Simulation summary

- LaNd2SnO (space group No. 123): r2SCAN meta-GGA (remark: doubtful: the cells may be in different spin or electronic states, so their differences needn't come from the stated change) density of states within about 0.2 eV of the Fermi level 1.268 states/eV per atom, spin polarisation near the Fermi level 67.53 %, largest spin moment on one atom 3.201 μB
- BaIrGe (space group No. 129): HSE06 hybrid DFT density of states within about 0.2 eV of the Fermi level 0.549 states/eV per atom
- niobium monotelluride (space group No. 194): HSE06 hybrid DFT density of states within about 0.2 eV of the Fermi level 0.482 states/eV per atom, mean Fermi velocity 6.585 10⁵ m/s
- TiCrIrZn (space group No. 216), -3% [001] uniaxial strain: optB88-vdW density of states within about 0.2 eV of the Fermi level 0.266 states/eV per atom, mean Fermi velocity 2.219 10⁵ m/s, spin polarisation near the Fermi level -63.87 %, largest spin moment on one atom 2.762 μB
- Ni3Cu2Ga (space group No. 65), +3% [001] uniaxial strain: MS0 density of states within about 0.2 eV of the Fermi level 0.585 states/eV per atom
- Sn2Hg3Se2Te3 (space group No. 12): r2SCAN-L density of states within about 0.2 eV of the Fermi level 0.315 states/eV per atom
- Ca2Rh3Pt (space group No. 166), at p = 2.5 GPa: HSE06 hybrid DFT density of states within about 0.2 eV of the Fermi level 0.372 states/eV per atom
- NbCoPb (space group No. 189): OFR2 density of states within about 0.2 eV of the Fermi level 0.950 states/eV per atom, spin polarisation near the Fermi level 7.67 %, largest spin moment on one atom 0.682 μB
- WFe2Ni (space group No. 123), (001)-plane biaxial strain: +1.6%, cell clamped out of plane: r2SCAN meta-GGA density of states within about 0.2 eV of the Fermi level 0.586 states/eV per atom, mean Fermi velocity 3.381 10⁵ m/s, spin polarisation near the Fermi level -27.03 %, largest spin moment on one atom 1.808 μB, orbital moment of the most magnetic element 0.046 μB, energy relative to the unstrained cell 10.02 meV/atom
- Ca2Ir3Pb (space group No. 166): rMS-RPBEl density of states within about 0.2 eV of the Fermi level 0.945 states/eV per atom
- Sc4SiSe3 (space group No. 65): MVS density of states within about 0.2 eV of the Fermi level 0.419 states/eV per atom
- titanium diselenide (space group No. 186), -3% biaxial strain parallel to (0001): rev-vdW-DF2 density of states within about 0.2 eV of the Fermi level 0.356 states/eV per atom, energy relative to the unstrained cell 15.34 meV/atom, mean in-plane stress, positive in tension -3.984 GPa
- La2GaAl2Sb (space group No. 187): optB88-vdW density of states within about 0.2 eV of the Fermi level 0.256 states/eV per atom
- SrHgAs (space group No. 187): TM density of states within about 0.2 eV of the Fermi level 0.659 states/eV per atom, mean Fermi velocity 4.792 10⁵ m/s
- MnSn2 (space group I4/mcm), +1.2% biaxial strain in the (110) plane: optB88-vdW density of states within about 0.2 eV of the Fermi level 0.747 states/eV per atom, spin polarisation near the Fermi level -22.80 %, largest spin moment on one atom 2.805 μB; vs experiment: unstrained MnSn2 (tetragonal, I4/mcm): ordered moment = 2.33 μB (for Mn, 4.2 K)
- CdGa7 (space group Fm-3m): GAM density of states within about 0.2 eV of the Fermi level 0.291 states/eV per atom, shear modulus (Hill average) 21.77 GPa, Young's modulus (Hill average) 57.20 GPa, elastic constant C11 62.18 GPa, elastic constant C12 45.69 GPa, elastic constant C44 40.72 GPa
- Y2RePt3Si4 (space group No. 115), (001)-plane biaxial strain: +4.5%, cell clamped out of plane: r2SCAN+SOC density of states within about 0.2 eV of the Fermi level 0.372 states/eV per atom, energy relative to the unstrained cell 75.48 meV/atom, mean in-plane stress, positive in tension 14.22 GPa
- C15 ZrCo2 (space group No. 227), +1.5% biaxial strain parallel to (001): r2SCAN-L density of states within about 0.2 eV of the Fermi level 1.316 states/eV per atom, energy relative to the unstrained cell 5.080 meV/atom, mean in-plane stress, positive in tension 4.157 GPa
- BaHg2P2 (space group P-3m1), on the lattice of RaHg2P2: r2SCAN+rVV10 density of states within about 0.2 eV of the Fermi level 0.052 states/eV per atom
- Pt3Au (space group No. 65): LAK density of states within about 0.2 eV of the Fermi level 1.091 states/eV per atom, mean Fermi velocity 4.158 10⁵ m/s
- MoSnSe4 (space group No. 44): rev-vdW-DF2 density of states within about 0.2 eV of the Fermi level 0.447 states/eV per atom, spin polarisation near the Fermi level 9.91 %, largest spin moment on one atom 0.894 μB
- yttrium monoselenide (space group No. 225), using the YS cell parameters: HSE06 hybrid DFT density of states within about 0.2 eV of the Fermi level 0.365 states/eV per atom, mean Fermi velocity 11.36 10⁵ m/s
- BaPdF5 (space group No. 71), -0.5% biaxial strain parallel to (001): r2SCAN meta-GGA density of states within about 0.2 eV of the Fermi level 0.085 states/eV per atom, energy relative to the unstrained cell 0.829 meV/atom, mean in-plane stress, positive in tension -0.884 GPa
- Rh3Zn2Sb (space group No. 164): r2SCAN meta-GGA density of states within about 0.2 eV of the Fermi level 0.531 states/eV per atom